We ran PET-OMAD-S (machine-learned potential) on the (11$\bar{2}$0) facet of GaAlP$_{2}$ in R3m (7.8 Å slab) and found that its surface energy σ is 0.94 J/m2.
When the (100) facet of silicon dioxide (SiO$_{2}$) in P2$_{1}$ (13.0 Å slab) is calculated with LDA (remark: doubtful: it includes the strain energy of another functional's geometry), the surface energy σ is 1.83 J/m2. In experiments on SiO2 (amorphous), the mean surface energy is 0.259 J/m² (296 K, heat of solution).
We ran PBE on the (110) surface of thortveitite-type Mg2As2O7 in C2/m (5.2 Å film) (remark: doubtful: the cells may differ in a second way, such as a distortion that only some of them made, so their differences needn't come from the stated change) and found that its surface energy σ is 0.51 J/m2.
We ran SevenNet-l3i5 (machine-learned potential) on the (110) facet of V$_{2}$CrFe in P4/mmm (8.1 Å slab) and found that its surface energy σ is 2.62 J/m2.
When the (100) facet of InGaP$_{2}$ in Pmn2$_{1}$ (4.0 Å slab) is calculated with PBEsol+D3(BJ) (remark: doubtful: it includes the strain energy of another functional's geometry), the surface energy σ is 0.87 J/m2.
When the (010) facet of HfZrTiN$_{3}$ in Imm2 (8.9 Å slab) is calculated with PET-MAD-S 1.6 (machine-learned potential), the surface energy σ is 1.36 J/m2.
When the (11$\bar{2}$0) facet of ZrTiN$_{2}$ in P$\bar{6}$m2 (6.1 Å slab) is calculated with PBEsol, the surface energy σ is 2.73 J/m2.
We ran r2SCAN on the (11$\bar{2}$0) facet of CdHg$_{2}$SeTe$_{2}$ in P3m1 (4.6 Å slab) and found that its surface energy σ is 0.16 J/m2.